DFT results

Formula & Space group & Functional & Mean distance from the Ag site to its 4 nearest neighbours [Å] \\
\hline
AgTl₂TaO₄ & Cm, No. 8 & HSE & 2.383 \\